DFT results

HSE06@PBE predicts that RbSb$_{2}$ (space group C2/m) has a theoretical energy band gap of 0.79 eV.